orthorhombic Fe<sub>5</sub>NiAl<sub>6</sub> intermetallic (Cmmm) by r2SCAN -> per-atom electron population of the occupied Fe(3d) states 6.9, band center ε_3d − E<sub>F</sub> of occupied Fe states -2.65 eV, per-atom electron population of the occupied Ni(3d) states 8.9, band center ε_3d − E<sub>F</sub> of occupied Ni states -2.28 eV, per-atom electron population of the occupied Al(3p) states 2.5, band center ε_3p − E<sub>F</sub> of occupied Al states -4.24 eV